Within rev-vdW-DF2, the band of the antisymmetric C-H stretch of CH3 bonded to N (the lower in wavenumber of 2 such; 2 modes per cell) at the reacting site before the step O-Hf(C5H5)(NMe2)(OH)* + H2O → O-Hf(C5H5)(OH)2* + HNMe2 (earlier: HfCp(NMe2)3 binds at O-H and loses NMe2 as HNMe2, then H2O replaces the grafted group's NMe2 with OH, releasing HNMe2) on low-cristobalite SiO2(101) (single-silanol coverage: 4.9 nm⁻²) (1.6 nm² surface cell) (remark: not checked against measurements) is found to have an IR intensity per cell with the field normal to the surface of 23 km/mol.